Ga₄AlPSb₄(112̄0) (space group R3m, No. 160), thickness t = 8.5 Å by DFT-r2SCAN → computed direct band gap 1.235 eV
Ca₂SnTe₃ (space group P3̄m1, No. 164) by GW (G0W0 from r2SCAN) → computed direct band gap 1.902 eV
ordered Sn₀.₅Ge₀.₂₅Si₀.₂₅(010) (space group P2₁/m, No. 11), 4.3 Å film with H-terminated surfaces by DFT-PBEsol → computed direct band gap 1.928 eV
K₂NaNbSe₄ (space group I4̄2m, No. 121) by DFT-PBEsol → computed direct band gap 1.467 eV
KAgC2 (space group P4/mmm), (110) surface, 9.0 Å film by DFT-HSE06 → computed direct band gap 3.544 eV
Pb2SeO4F2 (space group C2/c) by HISS → computed direct band gap 5.634 eV, direction-averaged hole mass mh (harmonic mean) 1.197 m0
HfH2Se2 (space group C2/m) by DFT-HSE06 → computed direct band gap 2.309 eV
LiZnPO4 (space group I-4), (100) surface, 11.8 Å film by DFT-PBEsol → computed direct band gap 3.991 eV